Calculated properties

We ran r2SCAN on HSE06 geometries on the complex formed by the nitrogen self-interstitial and iron incorporated on the gallium sublattice in GaN (gallium nitride) (charge +2, spin 2, about C1 symmetry, nucleus: Ga with 4 N at 1.93 to 1.96 Å, 3.2 Å from the atom with the most spin, mean of 2 alike) (remark: may be spin-contaminated; the isotropic part lacks core polarization; in a test radical the isotropic part was over 25% off the all-electron value) and found that its gallium-69 contact hyperfine constant is 8.79 MHz and its dipolar hyperfine coupling T(⁶⁹Ga) (A∥ = A_iso + 2T) is 1.53 MHz.
We ran r2SCAN on HSE06 geometries on Os on Ga's site in beta-Ga2O3 (C2/m) (charge +2, spin 3/2, on the Ga site with 6 O at a mean 2.00 Å, about Cs symmetry, nucleus: Ga with 6 O at 1.90 to 2.19 Å, 3.14 Å from the atom with the most spin, mean of 2 alike) (remark: the isotropic part lacks core polarization; in a test radical the isotropic part was over 25% off the all-electron value) and found that its gallium-69 contact hyperfine constant is 35.0 MHz and its dipolar hyperfine coupling T(⁶⁹Ga) (A∥ = A_iso + 2T) is 1.68 MHz.